Computed values

Sr3ZnSb2O9 (P-3m1) / HLE17 / calculated VBM–CBM gap: 0.96 eV
La12PdAuIn4 (P-62m), -0.75% biaxial strain in the (0001) plane / DFT (r2SCAN) / calculated VBM–CBM gap: 0.00 eV
Nb2NiAl3 (P63/mmc), +1.2% biaxial strain in the (10-10) plane / DFT (r2SCAN) / calculated VBM–CBM gap: 0.00 eV
LiBaSrO6At (F-43m) / DD-PBE0 / calculated VBM–CBM gap: 2.91 eV